PBE0-D3(BJ)/SMD//B3LYP-D4 gives Si–C bond cleavage in the low-k organosilicate cluster model Si(OH)2F–CH3 by OH⁻ with N(CH3)4⁺ in aqueous solution (3 further explicit waters, etchant at 1 mol/L, its parts already together, associative path) (remark: this method missed its lab check; the change with temperature is unreliable; B3LYP-D4 and ωB97M-V disagree, so the saddle may be misplaced) a log10 of the Eyring rate per bond in s⁻¹ (80 °C, 1 mol/L of preassociated etchant) of -6.7. HSE06 predicts that an O vacancy decorated with 2 H atoms in the interfacial region of SiO2 on the polar faces of GaN (1.4 Å into the amorphous SiO2 from interface 2, the N face, (000-1), of GaN against SiO2) (remark: one site in one model; the passivant doesn't stay bonded at the defect) has a net spin moment (charge state +4) of 0.00 μB. rev-vdW-DF2 gives the band of the symmetric C-H stretch of CH3 bonded to Si (3 modes per cell) at the reacting site after the step S-H* + SiMe3(NMe2) → S-SiMe3* + HNMe2 on Ge(100)-(2×1) with 0.5 ML SH and 0.5 ML H (one of each on every dimer, SH all on one side of the row) (1.3 nm² cell) (remark: not checked against measurements; the product may have lower forms) an infrared intensity (per cell, field normal to the surface) of 5.2 km/mol. r2SCAN on r2SCAN+rVV10 geometries predicts that a Ti atom (in Cl3Ti; bonded to 3 Cl, and to As of the surface) of the adsorbed product of the step TiCl4 → TiCl3* + Cl* on bare (110) face of InAs (coverage 0.64 per nm²) (remark: the product may have lower forms) has a Bader charge of Ti (ground state) of 1.80 e. B3LYP-D4/C-PCM predicts that the first transition state in the aqueous cleavage of the B-O bond of B(OH)F-OSi(OH)3 (a cluster model of borosilicate glass) by F⁻ with NH4⁺ (3 further explicit waters, etchant at 1 mol/L, its parts already together, associative path; at this point: B-F forms) has a B-O distance (bond to the leaving group) of 1.373 Å, a magnitude of the imaginary frequency of 187 cm-1, a B-F distance (forming bond) of 2.061 Å and an angle between the forming bond and the bond to the leaving group of 98 degrees. r2SCAN-D4//ωB97X-D3(BJ) predicts that the gas-phase abstraction Rh(MeCp)(chd) + Br → Rh(cyclo[CH2CHCHCHCHCH])(MeCp) + HBr (chd: 1,3-cyclohexadiene) (remark: the same calculation in ωB97M-V missed its lab check on activation energies; the saddle lies below the separated products) has an activation enthalpy at 298 K (from separated reactants, doublet path) of -58.5 kJ/mol. ωB97M-V//ωB97X-D3(BJ) predicts that the protolytic cleavage of a ligand from IrCl(CO)3 by (CH3)3CNH2 yielding Ir((CH3)3CNH)(CO)3 and HCl in the gas phase (remark: this method missed its lab check on transition metals' reaction enthalpies) has a reaction enthalpy at 298 K of 99.5 kJ/mol, a Gibbs energy of reaction at 100 °C and 1 bar of 112.1 kJ/mol, a Gibbs energy of reaction at 200 °C and 1 bar of 115.8 kJ/mol, a Gibbs energy of reaction at 300 °C and 1 bar of 119.4 kJ/mol and a Gibbs energy of reaction at 400 °C and 1 bar of 123.0 kJ/mol. r2SCAN+rVV10 gives a shorted capacitor of polar (Pca21) Hf0.5Zr0.5O2 (001) between W(110) electrodes (8 cation planes thick, ordered alloy, bcc W strained to fit the film, abrupt single-domain model, polarization counted from cubic fluorite, polarized from bottom to top, with one added O atom between cation planes 5 and 6 from the bottom, one per 79 Å², neutral cell, planes counted from the interface that the polarization points away from) (remark: not checked against measurements) a mean cation Bader charge in cation plane 7 of 2.67 e and a mean cation Bader charge in cation plane 8 of 2.36 e.